Calculated properties

Q: What does r²SCAN give for Al6N4PAs [P3m1]?
A: The ΔHf is -0.95 eV/atom.

Task: estimate the r²SCAN result for ordered Ca3Mg0.5Cd1.5In [I4mm].
Answer: ΔHf -0.40 eV/atom

Q: What does HSE06 give for La2FeSn [R3m] (remark: not the ground state; doubtful: it relaxed to a cell whose proportions differ from the given one's by over 8%)?
A: The ΔHf is -0.27 eV/atom.

Q: What does BLYP give for PbLaAgSeTe2 [Cmcm]?
A: The ΔHf is -0.91 eV/atom.

Task: estimate the MS1 result for LaLuAg2O2 [Imma].
Answer: ΔHf -2.06 eV/atom

Task: estimate the vdW-DF2 result for SrHgO2 [P6_3/mmc].
Answer: ΔHf -1.92 eV/atom

Q: What does optB86b-vdW give for PtMn3B2 [Fmm2] (remark: doubtful: it includes the strain energy of another functional's geometry)?
A: The ΔHf is -0.17 eV/atom.

Task: estimate the PBEsol result for GaBP2 [R3m].
Answer: ΔHf -0.16 eV/atom

Q: What does r²SCAN give for Lu3GeS2 [P-3m1]?
A: The ΔHf is -1.76 eV/atom.

Q: What does vdW-DF-cx give for Mg2RuSn [P6_3/mmc] (remark: doubtful: it includes the strain energy of another functional's geometry)?
A: The ΔHf is -0.16 eV/atom.

Q: What does r2SCAN-L give for rock salt zirconium carbide?
A: The ΔHf is -1.02 eV/atom.
Experiment gives ZrC (Fm-3m) a formation enthalpy of -47.8 kcal/mol, or -1.04 eV/atom.

Task: estimate the PBEsol result for InBAl2Sb4 [I-4].
Answer: ΔHf 0.10 eV/atom

Task: estimate the HSE06 result for HgMg5S3Se3 [P3m1].
Answer: ΔHf -1.26 eV/atom

Q: What does PET-OMAD-S (machine-learned potential) give for In7P2AsSb4 [R3m]?
A: The ΔHf is -0.09 eV/atom.

Q: What does vdW-DF give for LaIr2B2C [I4/mmm] (remark: doubtful: it includes the strain energy of another functional's geometry)?
A: The ΔHf is -0.62 eV/atom.

Q: What does LDA give for Zn2Sb2O7 [C2/c] (remark: doubtful: it includes the strain energy of another functional's geometry)?
A: The ΔHf is -1.58 eV/atom.

Q: What does LAK give for powellite (calcium molybdate) (remark: doubtful: it includes the strain energy of another functional's geometry)?
A: The ΔHf is -2.88 eV/atom.
As measured, it has a formation enthalpy of -1541.4 kJ/mol (single crystal, 298 K).

Task: estimate the PET-OMat-S (machine-learned potential) result for CrFe4Cu [F-43m].
Answer: ΔHf 0.17 eV/atom

Q: What does r²SCAN give for CaZnSSe [Pmm2]?
A: The ΔHf is -1.41 eV/atom.

Q: What does rSCAN give for BaMgPd2In2 [P-3m1] (remark: doubtful: it includes the strain energy of another functional's geometry)?
A: The ΔHf is -0.63 eV/atom.

Task: estimate the PBEsol result for BaMgAs2 [P-6m2].
Answer: ΔHf -0.71 eV/atom

Task: estimate the PBEsol result for Sc2NbVO7 [Cm].
Answer: ΔHf -3.00 eV/atom

Q: What does r²SCAN give for K2AgRhF6 [Fm-3m]?
A: The ΔHf is -2.24 eV/atom.

Q: What does rev-vdW-DF2 give for MgAl2Se4 [R-3m]?
A: The ΔHf is -0.99 eV/atom.